compound & symmetry & case & method & direction-averaged hole mass m$_h$ (harmonic mean) [m0] & ΔE vs. the undeformed cell [meV per atom] & shear component of the stress tensor [GPa] \\
\hline
LuSiO & R-3m & +3.38% shear strain between [11-20] and [1-100] & r²SCAN & 0.613 & 4.098 & 2.396 \\